Formula & Space group & Functional & Result \\
\hline
calcium zirconium oxide (Ca$_2$Zr$_7$O$_{16}$) & P$\bar{1}$ & r2SCAN meta-GGA & static relative permittivity 23 \\
(SF3)(BF4) & P3 & HSE06 hybrid DFT & calculated E$_{gap}$ 7.7 eV \\